Crystal; Symmetry; Theory; L* (CIELAB colour); CIELAB red-green coordinate a*; CIELAB b*; CIELAB chroma C*
ordered W0.75Mo0.25Te0.5Se0.5S; P3m1; r²SCAN+rVV10; 70; 0.00; -4; 4
Mg3Pd7As4; C2/m; r2SCAN meta-GGA; 77; 4; 4; 6
Y4Pd15Sn; P4/mmm; r2SCAN meta-GGA; 76; 2; -7; 7
YSc3Al8; P3m1; r2SCAN meta-GGA; 80; 1; 2; 2
MgNi4Rh; F-43m; r2SCAN meta-GGA; 81; -1; -1; 1
Ag2Au8Al; C2/m; r2SCAN meta-GGA; 89; 2; 27; 27
AuSn2; R-3m; r2SCAN meta-GGA; 91; -3; 11; 11
YNpAs2; P4/mmm; r2SCAN meta-GGA; 64; 0.00; -1; 1
Ca2CuAu; Amm2; r2SCAN meta-GGA; 80; -5; 4; 6
Sr2YPt4Sn3; P-4m2; r2SCAN meta-GGA; 76; -1; 8; 8
CuSn; Cmcm; r2SCAN meta-GGA; 88; 0.00; 2; 2
PrH2; Fm-3m; r2SCAN meta-GGA; 58; -4; -7; 7